Simulation summary

rev-vdW-DF2 run on transition state of sulfur in-diffusion at the silicon-terminated PtSi(011) surface, axes b < a < c, 1.3 S atoms/nm², between its most stable site up to 2.37 Å deep and that 2.37 to 4.73 Å deep (remark: the saddle leads to a state with a displaced host atom) finished: vibrational frequency of S in the fixed host (lower of two modes across the path) = 261 cm⁻¹, vibrational frequency of S in the fixed host (higher of two modes across the path) = 320 cm⁻¹
rev-vdW-DF2 run on atomic sulfur on Ta(110), 1.6 S atoms/nm², most stable site finished: vibrational frequency of S in the fixed host (lowest of three modes) = 101 cm⁻¹, vibrational frequency of S in the fixed host (middle of three modes) = 266 cm⁻¹, vibrational frequency of S in the fixed host (highest of three modes) = 315 cm⁻¹